Simulation summary

bare WC(0001), ending in W, ordered monolayer of the amine C10H6F17N (R-NH2 → RNH2*, R = 1H,1H,2H,2H-perfluorodecyl) | BEEF-vdW on rev-vdW-DF2 geometries (remark: not checked against measurements; a small difference, which magnifies errors) | reaction energy per added molecule (on going from 2.28 to 2.73 per nm², negative if favourable) -1.4 eV | reaction energy per added molecule (on going from 2.73 to 3.42 per nm², negative if favourable) -2.7 eV
gaseous SiH2=NH, name: silanimine | binary-encounter-Bethe (BEB) theory on G0W0 levels//ωB97X-D3(BJ) (remark: this method missed its lab check) | peak total electron-impact ionization cross section 6.70 Å²
a Ge dangling bond (backed by three Ge) near the interface of GeO2 on Ge(001), 1.5 Å into the Ge from interface 2, total charge -1, reaction: Ge-H + H in a bond of the channel → bare Ge + H2 | HSE06 + transition-state theory with a kT/h prefactor (remark: one path at one site in one model; the bonds that change differ from those named; may include a change elsewhere in the stack; the products have a lower arrangement; not checked against measurements) | log10 of the zero-point-corrected reverse rate per second (at 125 °C) -3.6 | log10 of the zero-point-corrected reverse rate per second (at 400 °C) 3.4
α-alumina in R-3c, #167, N-Mg pair (N(O)–Mg(Al)), charge +1, spin 1/2, about C1 symmetry, nucleus: O with 4 Al at 1.84 to 2.01 Å, 2.59 Å from the atom with the most spin | DFT-HSE06 | net p spin on the atom (in its PAW sphere) 0.032 electrons
a-Ga-Zn-O (cation ratio Ga:Zn = 1:1), O atom (of a hydroxyl; neighbours Ga at 1.87 Å (which has 4 O), Zn at 2.04 Å (4 O); H at 0.967 Å; 0.97 Å from the defect) at an O vacancy holding two H (charge +2; as one H on metal and a hydroxyl; the missing O was bonded to 2 Ga and 1 Zn; nearest metals Zn at 1.7 Å, Ga at 1.8 Å, Ga at 3.0 Å, Ga at 3.1 Å and Ga at 3.6 Å) | r²SCAN ΔSCF (remark: a learned potential made the glass; includes a lasting rearrangement of the glass; without the cell's charged background, about 0.2 eV higher per unit of positive charge) | core-level O 1s binding-energy shift (relative to its element's mean in the defect-free film) 1.57 eV
zinc-blende boron phosphide, Ce-on-B substitution | DD-RSH-CAM (remark: not checked against measurements) | emission width at 300 K (hole capture at charge 0) 0.19 eV
a free-standing (111) film of 6 cation layers cut from polar orthorhombic (Pca21) HfO2, polar axis c, with 1 × (OH⁻ added on the positive face and H⁺ added on the negative face), doped with 1 Al for Hf and 1 interstitial H per 45 Å² cell, dopants in the outermost cation layer at the polarization's positive face | r²SCAN+rVV10 (remark: not checked against measurements) | mean effective coordination number of Al 4.8 | mean bond length of Al 1.894 Å | mean Bader charge of Al 2.50 e | shortest distance from Al to H 4.42 Å | mean change in the bond vectors far from the dopants 0.00 Å
a-In-Ga-O (cation ratio In:Ga = 3:1), O atom (bonded to 2 In and 1 Ga; 2.81 Å from the defect) at interstitial H (charge -1; as H on metal; nearest metals In at 1.9 Å, In at 2.0 Å, Ga at 2.7 Å, In at 3.2 Å and In at 3.2 Å) | DFT-r2SCAN (remark: such values missed their lab check; a learned potential made the glass; usually not the lowest form at this charge; includes a lasting rearrangement of the glass) | quadrupole coupling C_Q of ¹⁷O 5.91 MHz | field-gradient asymmetry η 0.51
hydroxylated bixbyite Y2O3(111), with 3.1 bridging OH per nm², reaction O-H* + ZnEt2 → O-ZnEt* + C2H6 (first ligand exchange), 1.94 nm² cell | HSE06-D3(BJ)//r²SCAN+rVV10 (remark: not checked against measurements) | adsorption energy before reaction (negative if bound) -1.58 eV | reaction energy (from the separated reactants to the separated products) -1.23 eV | reaction energy (from the separated reactants to the adsorbed products, before desorption) -1.49 eV | desorption energy of the gaseous product 0.26 eV
rutile tin dioxide, Zn-Ta pair (Zn(Sn)–Ta(Sn)), q = +1, S = 1, approximate C1 symmetry | DFT-HSE06 | net spin on all the O atoms 2.04 electrons | net spin on all the Sn atoms -0.03 electrons | net spin on all the Ta atoms 0.00 electrons | net spin on all the Zn atoms 0.00 electrons
SiO2(101) (α-cristobalite, 4.9 single silanols/nm²), loss peak (mostly the O-H stretch of hydrogen-bonded OH bonded to Si) in the infrared difference spectrum (after less before, reacting groups only, field normal to the surface, 20 cm-1 line width) of the step O-HfCl3* + iPrOH → O-HfCl2(OiPr)* + HCl (earlier: HfCl4 binds at O-H and loses Cl as HCl), computational cell 1.6 nm² in area | r²SCAN+rVV10 (remark: not checked against measurements; the product may have lower forms) | infrared intensity lost (per cell, as that of one line of the same height) 110 km/mol
amorphous In-Ga-Zn oxide (In:Ga:Zn = 1:1:2), In atom (bonded to 5 O; to 4 O without the defect; 3.84 Å from the defect) at interstitial H (charge -1; as a hydroxyl; nearest metals Zn at 2.5 Å, Zn at 2.5 Å, Zn at 2.7 Å, Ga at 2.8 Å and In at 3.1 Å) | DFT-r2SCAN (remark: not checked against measurements; a learned potential made the glass; it may ionize in a larger cell; metals trap two of the electrons, and in HSE06 such forms are almost never as stable as charge +1; includes a lasting rearrangement of the glass; without the cell's charged background, about 0.2 eV higher per unit of positive charge; with the core hole its sign may differ) | initial-state In 1s binding-energy shift (relative to its element's mean in the defect-free film) 0.42 eV | initial-state In 1s binding-energy shift (relative to the same atom without the defect) -0.03 eV